[hybrid DFT (HSE06)] orthorhombic SrLiCs2Cl5 in Cmc21: theoretical min. direct gap = 6.36 eV, theoretical Eg (with SOC) = 6.33 eV
[r2SCAN+U+rVV10 shifted to the HSE06 gap] triclinic VLiCl4 in P-1: theoretical absorption onset energy minus bandgap = 0.08 eV, absorption threshold for vertical transitions at α = 10 μm⁻¹ = 3.73 eV, α_direct at λ = 589 nm = 0.00 per μm, photovoltaic efficiency limit of a 0.5 μm film from direct optical transitions = 4.7 %
[r2SCAN+U] tetragonal VCoMg6O8 in P4/mmm: avg. Bader vol. (Mg) = 4.5 Å3, avg. Bader vol. (Co) = 8.7 Å3, avg. Bader vol. (V) = 9.2 Å3, avg. Bader vol. (O) = 13.3 Å3
[DFT (r2SCAN)] orthorhombic Co2Mo in Cmcm: avg. Bader vol. (Mo) = 13.6 Å3, avg. Bader vol. (Co) = 11.6 Å3